Q: What does PBEsol give for a (001) slab of MgZn2 (C2/c) (7.2 Å film)?
A: The specific surface energy is 0.59 J m⁻².

Task: estimate the PET-OMat-S (machine-learned potential) result for the (110) surface of Rh8Cu (I4/mmm) (11.3 Å film).
Answer: specific surface energy 2.33 J m⁻²

Task: estimate the HSE06 result for a (10-10) slab of CaSb (P63/mmc) (16.4 Å film) (remark: doubtful).
Answer: work function 3.04 eV

Q: What does MS-PBEl give for a neutral vacancy on the Zr sublattice in PbRu2ZrO6 (R3) (40-atom cell)?
A: The N(E) within ~0.4 eV of EF is 0.364 states/eV per atom, the spin polarization around the Fermi energy is -48.58 %, the total spin magnetic moment of the cell is 11.97 μ_B and the largest local magnetic moment (spin contribution) is 1.127 μ_B.

Q: What does PET-OMat-S (machine-learned potential) give for a (001) slab of La3FeC3 (Cmcm) (13.6 Å film)?
A: The specific surface energy is 0.65 J m⁻².

Q: What does HSE06 give for Ni substituting for Pt in V7Pt (Im-3m) (1 in 4)?
A: The N(E) within ~0.4 eV of EF is 0.826 states/eV per atom.

Task: estimate the HSE06 result for Sc4N2O3 (C2/m).
Answer: computed E_gap 3.22 eV

Q: What does HSE06 give for a (100) slab of KAg3Te2 (C2/m) (15.7 Å film)?
A: The computed direct band gap is 1.046 eV.

Q: What does HSE06 give for a Si-on-Ge substitution in Mo4GaGeC2 (P-6m2) (1 in 4)?
A: The N(E) within ~0.4 eV of EF is 0.422 states/eV per atom.

Task: estimate the MACE-MPA-0 (machine-learned potential) result for an As-on-Se substitution in Cu2CdSnS2Se2 (C2) (1 in 8).
Answer: substitutional energy 0.88 eV

Q: What does LDA give for an Al-on-Zn substitution in Cd3ZnSe4 (P-43m) (1 in 4)?
A: The computed largest eigenvalue gap in the neighborhood of the Fermi level is 0.695 eV and the computed gap between the highest occupied and lowest unoccupied levels is 0.000 eV.

Q: What does BLYP give for a (100) slab of Au2SnBi (Pmmn) (11.0 Å film) (remark: doubtful: it includes the strain energy of another functional's geometry)?
A: The specific surface energy is 0.27 J m⁻².

Q: What does HSE06 give for a neutral vacancy on the Mg sublattice in K2MgSnTe4 (I-42m) (32-atom cell)?
A: The computed largest eigenvalue gap in the neighborhood of the Fermi level is 0.931 eV and the largest local magnetic moment (spin contribution) is 0.323 μ_B.

Task: estimate the CAM-B3LYP result for In2GaAl3P6 (P3m1).
Answer: computed largest eigenvalue gap in the neighborhood of the Fermi level 4.729 eV and computed gap between the highest occupied and lowest unoccupied levels 4.729 eV

Task: estimate the PBEsol result for Pb substituting for In in InFeB2O6 (R-3) (1 in 4) (remark: not the ground state).
Answer: substitutional energy 1.95 eV

Task: estimate the PBEsol+D3(BJ) result for a neutral vacancy on the Bi sublattice (site 1 of 5) in Bi5SbTe9 (P3m1) (45-atom cell, from the pure elements) (remark: doubtful: it includes the strain energy of another functional's geometry).
Answer: formation enthalpy 3.08 eV

Task: estimate the LDA result for a Na-on-Mg substitution (site 2 of 2) in MgBiO3 (R3) (1 in 8).
Answer: total spin magnetic moment of the cell 0.977 μ_B and largest local magnetic moment (spin contribution) 0.139 μ_B

Task: estimate the r²SCAN result for a Mo-on-Y substitution in YB4 (yttrium tetraboride) (P4/mbm) (1 in 8).
Answer: a 7.075 angstrom, lattice parameter c 4.007 angstrom, mean distance between the dopant and its 18 nearest neighbours 2.832 angstrom and relative change in mean atomic volume -1.071 %

Task: estimate the HSE06 result for a Cl-on-Te substitution (site 3 of 4) in BeZn3Te4 (P3m1) (1 in 16).
Answer: computed largest eigenvalue gap in the neighborhood of the Fermi level 1.442 eV and computed gap between the highest occupied and lowest unoccupied levels 0.000 eV

Q: What does r²SCAN give for a (101) slab of NiCu2Al3 (P4/mmm) (11.2 Å film)?
A: The average distance from each atom to its closest neighbor is 2.466 angstrom, the film thickness measured between the outermost atomic centers is 10.11 angstrom and the separation of the closest pair of atoms is 2.392 angstrom.

Task: estimate the CAM-B3LYP result for a neutral vacancy on the Hf sublattice (site 2 of 2) in Hf3GeO8 (P2/m) (24-atom cell) (remark: doubtful).
Answer: computed largest eigenvalue gap in the neighborhood of the Fermi level 4.718 eV

Task: estimate the PET-OMat-S (machine-learned potential) result for La8IrRuZn6 (Cmmm).
Answer: cell volume per atom 25.7 Å^3/atom

Task: estimate the Stillinger-Weber (force field) result for Cd3Zn2S2Te3 (R3m).
Answer: isotropic shear modulus μ (Hill approximation) 23.99 GPa, VRH-averaged elastic modulus E 63.16 GPa, elastic stiffness constant C11 89.22 GPa, elastic stiffness constant C12 40.58 GPa, elastic stiffness constant C13 39.53 GPa and elastic stiffness constant C33 99.16 GPa

Q: What does HSE06 give for a (001)-oriented film of Ta4Mo (about 8 Å thick ({100} on the underlying cubic axes), with Nb for the outermost Ta)?
A: The work function is 3.86 eV.